First-principles data

[PBE0-D3(BJ)] the gas-phase reaction Ta(CF3)F4 → TaF4 + CF3: bond dissociation enthalpy at 298 K = 238.3 kJ/mol, reaction entropy at 298 K and 1 bar = 174 J/(mol K)
[r²SCAN-D4//PBE0-D3(BJ)] gas-phase reaction TiF4(PH3) → TiF4 + PH3 (remark: not checked against measurements): bond dissociation enthalpy at 298 K = 20.7 kJ/mol
[ωB97M(2)//PBE0-D3(BJ)] gas-phase reaction B(OtBu)3 → B(OtBu)2 + OtBu (remark: not checked against measurements): bond dissociation enthalpy at 298 K = 558.7 kJ/mol
[r²SCAN-D4//PBE0-D3(BJ)] gas-phase reaction MoCl4(PMe3)2 → MoCl4(PMe3) + PMe3 (remark: this method missed its lab check): bond dissociation enthalpy at 298 K = 124.9 kJ/mol
[r²SCAN-D4//PBE0-D3(BJ)] gas-phase reaction ZrCl3(NH2) → ZrCl2(NH2) + Cl (remark: not checked against measurements): bond dissociation enthalpy at 298 K = 484.3 kJ/mol
[CCSD(T)//PBE0-D3(BJ)] gas-phase reaction B(NEt2)3 → B(NEt2)2 + NEt2 (remark: not checked against measurements): bond dissociation enthalpy at 298 K = 451.9 kJ/mol
[r²SCAN-D4//PBE0-D3(BJ)] gas-phase reaction Ti(NHEt)(NMe2)3 → Ti(NMe2)3 + NHEt (remark: not checked against measurements): bond dissociation enthalpy at 298 K = 346.1 kJ/mol
[r²SCAN-D4//PBE0-D3(BJ)] gas-phase reaction TiF4(CO) → TiF4 + CO (remark: not checked against measurements): bond dissociation enthalpy at 298 K = 12.8 kJ/mol